Formula	Case	Functional	Remark	Result
α-cristobalite SiO₂(101) slab with 4.9 single Si–OH groups per square nanometer of surface	reaction Al-O-H* + ZrCl4 → Al-O-ZrCl3* + HCl (next cycle's ligand exchange; following O-H* + AlMe3 → O-AlMe2* + CH4 and then O-AlMe2* + H2O → O-AlMe(OH)* + CH4 and then O-AlMe(OH)* + H2O → O-Al(OH)2* + CH4; the grafted Al is bonded to one O and one OH of the surface), 1.63 nm² surface cell	transition-state theory on rev-vdW-DF2//r2SCAN+rVV10	r2SCAN+rVV10 missed its lab check on barriers; the products lie above the transition state; the starting surface has a lower form	base-10 logarithm of the forward reaction rate constant (s⁻¹) from the adsorbed complex at 100 °C 1.2; base-10 logarithm of the forward reaction rate constant (s⁻¹) from the adsorbed complex at 200 °C 3.7; base-10 logarithm of the forward reaction rate constant (s⁻¹) from the adsorbed complex at 300 °C 5.3; base-10 logarithm of the forward reaction rate constant (s⁻¹) from the adsorbed complex at 400 °C 6.4
F at a subsurface interstitial site of the C54-phase TiSi₂(131) surface terminated by both Si and Ti	axes a < b < c, the most weakly bound atom of an adsorbed layer of 9.5 F atoms/nm² (7 per cell), with the others left on the surface, most stable site 2.15 to 4.3 Å deep	RPBE on rescaled rev-vdW-DF2 geometries	the same calculation in rev-vdW-DF2 missed its lab check on pure metals; metastable, as a structure with a displaced host atom lies lower; reference state: metastable, as a structure with a displaced host atom lies lower	ΔE relative to on-surface F 3.45 eV